Simulation summary

We ran PBE0-D3(BJ)//ωB97X-D3(BJ) on the dissociative (e,2e) reaction of gas-phase CH<sub>4</sub> leading to neutral CH<sub>3</sub> and the H⁺ ion and found that its thermochemical threshold energy at 0 K is 17.96 eV.
When vacancy-assisted Al migration in niobium nitride (Nb<sub>2</sub>N) in P-31m (substitutional on the Nb site, paired with V_Nb) is calculated with HSE06 on r²SCAN geometries (remark: not checked against measurements; a hybrid on so coarse a k-mesh is unreliable in a metal; activation energies built on it missed their lab check), the migration barrier (within the (001) plane) is 3.17 eV.
We ran r²SCAN+rVV10 on polar orthorhombic (Pca21) Hf0.5Zr0.5O2 with Y on 6.25% of the cation sites, Gd on 6.25% of the cation sites and compensating vacancies on 3.12% of the O sites (stress-free, one quasi-random Hf14Zr14Y2Gd2O62 cell) and found that its effective coordination number of Y is 6.8, its mean bond length of Y is 2.289 Å, its effective coordination number of Hf is 6.5, its mean bond length of Hf is 2.122 Å, its effective coordination number of Zr is 6.6 and its mean bond length of Zr is 2.143 Å.
When Al(N(CH3)2)2 adsorbed on Al-terminated θ-CuAl2(001) is calculated with r²SCAN+rVV10//rev-vdW-DF2 (remark: the same calculation in rev-vdW-DF2 missed its lab check), the formation energy (against Al(s), CH4(g), NH3(g) and H2(g)) is 1.98 eV.
When the Rh(C<sub>2</sub>H<sub>5</sub>)(CO)<sub>2</sub>/Rh(111) adsorption system is calculated with rev-vdW-DF2 (remark: this method missed its lab check), the formation energy (against Rh(s), CH4(g), H2O(g) and H2(g)) is 3.34 eV.
We ran r²SCAN on Ti on Ni's site at the antiphase boundary on (112) in NiAl in Pm-3m (with a shift of 1/2[11-1]) and found that its magnetic moment of Ti (far from the fault) is 0.95 μB.
We ran r²SCAN+rVV10 with PBEsol's Born charges and ε∞ on perovskite SrTiO3 with 2 Ga for Ti and 1 O vacancy in 8 formula units (lowest arrangement found, stress-free, space group Pmm2, pseudocubic axes a ≤ b ≤ c, single domain at 0 K and fixed strain) (remark: this method missed its lab check; a very soft mode makes the permittivity uncertain along one axis; functionals disagree over twofold along one direction; the cell is polar, so this may be a frozen ferroelectric's response; its symmetry isn't settled; omits the quantum motion that keeps real SrTiO3 non-polar) and found that its lowest principal static permittivity is 132, its lower bound on the middle principal static permittivity is 130 and its highest principal static permittivity is 500.
We ran DD-RSH-CAM on a Co<sub>i</sub> center in alpha-SnO in P4/nmm (remark: a lower state may be missing; a charge may not be stable; a further charge may be stable; this method missed its lab check) and found that its highest stable charge is 2 e.
We ran harmonic transition-state theory on rev-vdW-DF2 on CHCHC_ad → CHCC_ad + H_ad on TiSi<sub>2</sub>(021) (C49 phase, Si termination, axes b > c > a) (remark: this method missed its lab check on barriers; a much lower path may exist) and found that its log10 of the forward rate constant in s⁻¹ (200 °C) is -1.4, its log10 of the forward rate constant in s⁻¹ (300 °C) is 1.2, its log10 of the forward rate constant in s⁻¹ (400 °C) is 3.0 and its log10 of the backward rate constant in s⁻¹ (300 °C, per site at unit coverages) is 3.5.
When a (1 0 1)-oriented surface of VAl<sub>3</sub> intermetallic in I4/mmm (outer planes as cut: Al/Al/Al/V at depths of 0.0/0.9/1.7/2.6 Å, axes: 3.8 × 3.8 × 8.3 Å) is calculated with rev-vdW-DF2 (remark: not checked against measurements), the surface energy (at mid-range chemical potentials) is 1.78 J/m2, the surface energy (Al-poor limit) is 2.02 J/m2 and the surface energy (Al-rich limit) is 1.53 J/m2.
When the V<sub>N</sub>–Si<sub>N</sub> pair in beta-Si<sub>3</sub>N<sub>4</sub> (charge -3, spin 1/2, on the N site with 3 Si at a mean 1.74 Å and the N site with 3 Si at a mean 1.74 Å, about C1 symmetry, nucleus: Si with 3 N at 1.74 to 1.79 Å and 1 Si at 2.20 Å, 4.74 Å from the atom with the most spin) is calculated with DD-PBE0 on HSE06 geometries (remark: the isotropic part lacks core polarization), the isotropic ²⁹Si hyperfine coupling a is -111 MHz and the axial ²⁹Si hyperfine coupling b (A∥ = a + 2b) is -4.48 MHz.
When an F atom (bonded to Ti of the surface) of the adsorbed product of the step MoF6 → MoF5* + F* on clean TiN(100) surface (surface coverage 0.86 nm⁻²) is calculated with r²SCAN ΔSCF on r²SCAN+rVV10 geometries (remark: not checked against measurements; the program warned about the relaxation's electronic state; may be in another magnetic state; the product may have lower forms), the initial-state part of the F 1s shift (relative to F bonded to Mo in gaseous MoF6, after adding the adsorbate-free surface's work function) is -4.16 eV.
When cubic rocksalt (B1) GaN with magnesium and niobium substituting 4.17% and 2.08% of the cations, respectively (fully relaxed, single Ga<sub>45</sub>Mg<sub>2</sub>NbN<sub>48</sub> SQS) is calculated with HSE06 on r²SCAN+rVV10 geometries (remark: not checked against measurements), the highest filled level relative to the wurtzite phase's (aligned at the anions) is 0.12 eV and the lowest empty level relative to the wurtzite phase's (aligned at the anions) is -1.16 eV.
We ran PBE0-D3(BJ) on the gas-phase reaction Nb(NtBu)(NEtMe)3 → Nb(NtBu)(NEtMe)2 + NEtMe (remark: not checked against measurements) and found that its bond dissociation enthalpy at 298 K is 339.6 kJ/mol and its reaction entropy at 298 K and 1 bar is 210 J/(mol K).
We ran r²SCAN+rVV10 on rescaled r²SCAN geometries on H<sub>i</sub> diffusion in Ni<sub>3</sub>Al intermetallic in Pm-3m (remark: not checked against measurements; run without spin, though r2SCAN would give the crystal moments) and found that its migration barrier for diffusion in three dimensions (without zero-point energy) is 1.17 eV and its migration barrier for diffusion in three dimensions (with zero-point energy from r2SCAN) is 1.21 eV.
When a Zn atom (neighbours O at 1.87, 1.98, 2.02 and 2.43 Å; H at 1.70 Å; nearest metal Zn at 2.80 Å; 1.7 Å from the defect) at an O vacancy holding one H (charge 0; as H on metal; the missing O was bonded to 2 In, 1 Ga and 1 Zn; nearest metals In at 1.6 Å, Ga at 2.3 Å, Zn at 2.3 Å, In at 2.4 Å and Ga at 3.4 Å) in amorphous InGaZnO4 (cooled at 3 K/ps) is calculated with HSE06 on r²SCAN geometries (remark: a learned potential made the glass; it may ionize in a larger cell; this form is never the stable one in HSE06), the net s spin on the atom (in its PAW sphere) is 0.005 electrons, the net p spin on the atom (in its PAW sphere) is 0.008 electrons and the net d spin on the atom (in its PAW sphere) is 0.004 electrons.